DFT results

crystal, system, functional, remark, core-level Si 2p binding-energy shift (relative to the mean line inside the Si) [eV]
SiO2 on Si(001) (model 2), Si atom (bonded to 1 O at 1.64 Å and 3 Si at 2.36 to 2.40 Å; 2.3 Å into the Si from the interface) in a stack, r²SCAN ΔSCF on HSE06 geometries, atoms' shifts narrowly missed their lab check; one small model of the interface; the frozen core made Si's shifts 12% too large in test molecules, 0.89